DFT results

At the HSE06 level, a H interstitial defect neighboring a Ge substitutional on Si in β-Si3N4 (space group P63/m) (net magnetization 0 μB (q = +1), 1 μB (q = 0)) (remark: it has rearranged away from the named sites; one charge is never the lowest (negative U); one vibration describes it poorly; from an extrapolated curve; such values missed their lab check) shows a S_HR in charge state 0, from the geometry of charge state +1 of 75.
According to HISS, a Ni substitutional on Y in cubic Y2O3 (space group Ia-3) (6-coordinate Y site, mean Y–O bond length 2.28 Å, spin-only moments 2 μB (charge -1) and 1 μB (charge -2), charge -2 in a higher-lying local minimum) (remark: a lower electronic state was found; one vibration describes it poorly; such values missed their lab check) has a S_HR in charge state -1, from the geometry of charge state -2 of 81, a ħΩ (charge -1, -1/-2 configuration coordinate) of 22 meV, a S_HR in charge state -2, from the geometry of charge state -1 of 86 and a ħΩ (charge -2, -1/-2 configuration coordinate) of 19 meV.
At the HSE06 level, an O interstitial defect in AlN (overall spin moment 1 μB when the defect charge is -1, 0 μB when it is -2, metastable arrangement when it is -2) (remark: one charge is never the lowest (negative U); one vibration describes it poorly; such values missed their lab check) shows a S_HR in charge state -1, from the geometry of charge state -2 of 34, a ħΩ (charge -1, -1/-2 configuration coordinate) of 42 meV, a S_HR in charge state -2, from the geometry of charge state -1 of 37, a ħΩ (charge -2, -1/-2 configuration coordinate) of 45 meV and a spectral width of the emission at T = 0 K (h⁺ capture, initial q = -2) of 0.49 eV.
At the r²SCAN level, a Mg substitutional on Ge in α-quartz GeO2 (space group P3121) (overall spin moment 4 μB when the defect charge is +2, 3 μB when it is +1, metastable arrangement when it is +1) (remark: it has rearranged away from the named sites; the same atoms are lower as another defect; the spin is unsure; one charge would lose its carrier to a band; one vibration describes it poorly; from an extrapolated curve; such values missed their lab check) shows a S_HR in charge state +2, from the geometry of charge state +1 of 14.
At the HSE06 level, Ag on Si's site in alpha-quartz SiO2 (space group P3221) (net spin 0 μB at charge -1 and 1 μB at charge -2) (remark: a lower electronic state was found; one vibration describes it poorly; such values missed their lab check) shows a S_HR in charge state -1, from the geometry of charge state -2 of 61, a ħΩ (charge -1, -1/-2 configuration coordinate) of 15 meV, a S_HR in charge state -2, from the geometry of charge state -1 of 80, a ħΩ (charge -2, -1/-2 configuration coordinate) of 16 meV, an emission FWHM at 0 K for electron capture in charge state -1 of 0.50 eV and a spectral width of the emission at T = 0 K (h⁺ capture, initial q = -2) of 0.51 eV.
According to HISS, a Cl interstitial defect neighboring Sn at a substitutional site in Si (net magnetization 0 μB (q = +1), 1 μB (q = 0)) (remark: the pair isn't bound at some charges; one vibration describes it poorly; from an extrapolated curve; such values missed their lab check) has a S_HR in charge state 0, from the geometry of charge state +1 of 13.
At the DD-r2SCAN level, N on O's site next to Si on Ga's site in InGaZnO4 (space group P2/m) (with its cations ordered, on the O site with 2 Ga + 2 Zn neighbours at a mean 2.03 Å, net spin 0 μB at charge +2 and 1 μB at charge +1, in a metastable form at charge +2) (remark: a lower electronic state was found; one vibration describes it poorly; such values missed their lab check) shows a S_HR in charge state +2, from the geometry of charge state +1 of 29, a ħΩ (charge +2, +2/+1 configuration coordinate) of 44 meV and a ħΩ (charge +1, +2/+1 configuration coordinate) of 32 meV.
At the r²SCAN level, a H interstitial defect neighboring B at a substitutional site in C (space group Fd-3m) (net magnetization 0 μB (q = 0), 1 μB (q = -1)) (remark: the pair isn't bound at some charges; one vibration describes it poorly; from an extrapolated curve; such values missed their lab check) shows a S_HR in charge state -1, from the geometry of charge state 0 of 20.
At the r²SCAN level, C on O's site next to Sn on Hf's site in monoclinic HfO2 (space group P21/c) (on the O site with 3 Hf neighbours at a mean 2.08 Å, net spin 1 μB at charge +1 and 2 μB at charge 0) (remark: one charge is never the lowest (negative U); the spin is unsure; one vibration describes it poorly; such values missed their lab check) shows a S_HR in charge state +1, from the geometry of charge state 0 of 26, a ħΩ (charge +1, +1/0 configuration coordinate) of 82 meV and a ħΩ (charge 0, +1/0 configuration coordinate) of 35 meV.
According to DD-r2SCAN, a Pd substitutional on Zr in monoclinic ZrO2 (net magnetization 1 μB (q = -3), 0 μB (q = -4)) (remark: it has rearranged away from the named sites; a lower electronic state was found; one vibration describes it poorly; such values missed their lab check) has a S_HR in charge state -3, from the geometry of charge state -4 of 84, a ħΩ (charge -3, -3/-4 configuration coordinate) of 21 meV, a S_HR in charge state -4, from the geometry of charge state -3 of 70 and a ħΩ (charge -4, -3/-4 configuration coordinate) of 22 meV.
According to HSE06, F on O's site next to interstitial H in wurtzite ZnO (space group P63mc) (net spin 1 μB at charge +1 and 0 μB at charge 0) (remark: one charge is never the lowest (negative U); the pair isn't bound at some charges; one vibration describes it poorly; such values missed their lab check) has a S_HR in charge state +1, from the geometry of charge state 0 of 39, a ħΩ (charge +1, +1/0 configuration coordinate) of 24 meV, a S_HR in charge state 0, from the geometry of charge state +1 of 45 and a ħΩ (charge 0, +1/0 configuration coordinate) of 24 meV.
At the HISS level, a F substitutional on C in beta-SiC (net magnetization 1 μB (q = +2), 0 μB (q = +1)) (remark: one vibration describes it poorly; such values missed their lab check) shows a S_HR in charge state +2, from the geometry of charge state +1 of 41, a ħΩ (charge +2, +2/+1 configuration coordinate) of 28 meV, a S_HR in charge state +1, from the geometry of charge state +2 of 15 and a ħΩ (charge +1, +2/+1 configuration coordinate) of 37 meV.
According to DD-r2SCAN, interstitial As in zinc-blende GaAs (space group F-43m) (net spin 0 μB at charge +1 and 1 μB at charge 0, in a metastable form at charge 0) (remark: one vibration describes it poorly; such values missed their lab check) has a S_HR in charge state +1, from the geometry of charge state 0 of 59, a ħΩ (charge +1, +1/0 configuration coordinate) of 13 meV, a ħΩ (charge 0, +1/0 configuration coordinate) of 14 meV and a spectral width of the emission at T = 0 K (h⁺ capture, initial q = 0) of 0.07 eV.
According to DD-r2SCAN, C on O's site in HfZrO4 (space group Pc) (on the O site with 1 Hf + 2 Zr neighbours at a mean 2.11 Å, net spin 0 μB at charge 0 and 1 μB at charge -1, in a metastable form at charge -1) (remark: one charge is never the lowest (negative U); a lower electronic state was found; one vibration describes it poorly; such values missed their lab check) has a S_HR in charge state 0, from the geometry of charge state -1 of 24, a ħΩ (charge 0, 0/-1 configuration coordinate) of 54 meV and a ħΩ (charge -1, 0/-1 configuration coordinate) of 35 meV.
At the r²SCAN level, C on Ge's site next to P on Ge's site in diamond-cubic Ge (space group Fd-3m) (net spin 0 μB at charge +1 and 1 μB at charge 0) (remark: a lower electronic state was found; the pair isn't bound at some charges; one vibration describes it poorly; from an extrapolated curve; such values missed their lab check) shows a S_HR in charge state 0, from the geometry of charge state +1 of 32.
At the DD-r2SCAN level, a P substitutional on O in beta-Ga2O3 (on the O site with 4 Ga neighbours at a mean 2.01 Å, and after taking an electron on the O site with 3 Ga neighbours at a mean 1.87 Å, net spin 0 μB at charge +7 and 1 μB at charge +6) (remark: it has rearranged away from the named sites; the same atoms are lower as another defect; one charge is never the lowest (negative U); an unsure charge correction; one vibration describes it poorly; from an extrapolated curve; such values missed their lab check) shows a S_HR in charge state +6, from the geometry of charge state +7 of 89.
According to DD-r2SCAN, a F interstitial defect in bixbyite In2O3 (space group Ia-3) (net magnetization 1 μB (q = 0), 0 μB (q = -1)) (remark: one vibration describes it poorly; from an extrapolated curve; such values missed their lab check) has a S_HR in charge state 0, from the geometry of charge state -1 of 56.